crystal	case	theory	remark	result
reaction of adsorbed Si3H8 with adsorbed Br to form adsorbed SiH3SiH2SiH2 and adsorbed HBr on the Si-terminated (111) surface of TiSi2 in the C54 structure	-	rev-vdW-DF2	this method missed its lab check	activation barrier from the separately adsorbed reactants 1.13 eV
gas-phase dissociative ionization e⁻ + RhCp(PMe3) → Rh(PMe3)⁺ + Cp + 2 e⁻	-	PBE0-D3(BJ)//ωB97X-D3(BJ)	not checked against measurements; a ground state's spin is unsure	thermochemical threshold energy at 0 K 8.95 eV
second transition state in the aqueous cleavage of the Si-N bond of Si(NH2)3-NHSiH3 (a cluster model of silicon nitride) by OH⁻ with N(CH3)4⁺	3 further explicit waters, etchant at 1 mol/L, its parts already together, associative path; at this point: H transfer	B3LYP-D4/C-PCM	-	Si-N distance (bond to the leaving group) 1.767 Å; magnitude of the imaginary frequency 984 cm-1
dissociation of adsorbed HN(CH3)2 into adsorbed CH3NHCH2 and H on Co(0001)	-	optB88-vdW//rev-vdW-DF2	not checked against measurements	reaction energy (each species adsorbed separately) 0.10 eV
aqueous etch step in which H2O, aided by the F⁻ ion, breaks the Ge-Si bond of the SiGe model cluster Ge(SiH3)(OH)2-SiH3	3 additional explicit H₂O, etchant at 1 mol L⁻¹, associative reaction path	PBE0-D3(BJ)/SMD//B3LYP-D4	this method missed its lab check; in ωB97M-V/SMD it lies below a neighboring minimum, so is no barrier from that side	Gibbs energy of the third transition state relative to the separated reactants (2 H transfers, 25 °C) 115.5 kJ/mol
dissociation of adsorbed CH3 into adsorbed CH2 and H on Ru(10-11)	-	harmonic transition-state theory on r2SCAN+rVV10//rev-vdW-DF2	the same calculation in rev-vdW-DF2 missed its lab check on barriers	log10 of the forward rate constant in s⁻¹ (200 °C) 9.4; log10 of the forward rate constant in s⁻¹ (300 °C) 10.0; log10 of the forward rate constant in s⁻¹ (400 °C) 10.5; log10 of the backward rate constant in s⁻¹ (300 °C, per site at unit coverages) 6.3
amorphous In-Ga-Zn oxide (In:Ga:Zn = 1:2:1)	O atom (neighbours Ga at 1.84 Å (which has 5 O), Zn at 1.96 Å (4 O), In at 2.10 Å (5 O); 2.51 Å from the defect) at an O vacancy holding one H (charge -1; as H on metal; the missing O was bonded to 3 Ga; nearest metals In at 1.6 Å, Zn at 1.7 Å, In at 2.6 Å, Ga at 2.7 Å and Zn at 3.9 Å)	r2SCAN	not checked against measurements; a learned potential made the glass; metals trap two of the electrons, and in HSE06 such forms are almost never as stable as charge +1; without the cell's charged background, about 0.2 eV higher per unit of positive charge; with the core hole its sign may differ	initial-state O 1s binding-energy shift (relative to its element's mean in the defect-free film) -0.13 eV; initial-state O 1s binding-energy shift (relative to the same atom without the defect) -0.84 eV
amorphous SiO2 with 4.1 OH per nm²	reaction [C2HN3]H* + RuO4 → [C2HN3]ORuO2(OH)* at a full inhibitor layer of 1,2,4-triazole (bound by triazole + OH* → C2H2N3* + H2O; 3.4 per nm²), 1.45 nm² cell	rev-vdW-DF2//r2SCAN+rVV10	not checked against measurements; one patch of a glass that a learned potential made; the slab has a lower form	transition-state energy (relative to the separated reactants) 0.69 eV; activation barrier (from the adsorbed state) 1.06 eV; reaction energy (from the separated reactants to the adsorbed products) -1.28 eV